Cu3TaAs2I2 (space group #35)
functional: DFT-PBE
remark: doubtful
electron effective mass: 1.32 electron masses

LaYAl2O6 (lanthanum yttrium aluminum oxide) (space group #121), (001) plane strained biaxially by +1.6%
functional: DFT-PBEsol
electron effective mass: 0.65 electron masses

La4YLuO9 (lanthanum yttrium lutetium oxide) (space group #8), +1% equibiaxial strain in (100), other strain components zero
functional: DFT-PBEsol
electron effective mass: 1.31 electron masses

GaPO4 (gallium(III) phosphate) (space group #82)
functional: DFT-PBEsol
electron effective mass: 0.56 electron masses